First-principles data

h-scandium nitride was studied in DFT (PBEsol), where its lattice constant a equals 3.690 Å and its lattice constant c equals 4.454 Å.